According to AM05, Lu2La2Te2SeS (P2/m) (remark: doubtful: it includes the strain energy of another functional's geometry) has a ΔE_mix vs. P2/m La4Te2SeS and P2/m Lu4Te2SeS of 73.12 meV/atom.